Computed values

We ran DFT-PBE on TiRuO3 (Cc) and found that its E_f is -1.97 eV per atom.
We ran DFT-PBE on Ru2CoPtSi8 (R3m, no. 160) (remark: doubtful: it includes the strain energy of another functional's geometry) and found that its E_f is -0.35 eV per atom.